Simulation summary

Q: What does PBEsol give for the neutral tantalum vacancy (site 2 of 2) in orthorhombic Ta2WVS8 (Pmm2) (24-atom cell)?
A: The density of states within about 0.4 eV of the Fermi level is 0.531 states/eV per atom, the net spin moment of the cell is 0.000 μB and the largest spin moment on one atom is 0.000 μB.

Task: estimate the PBEsol result for the (10-11) surface of IrPt (R-3m) (9.5 Å film).
Answer: work function 5.61 eV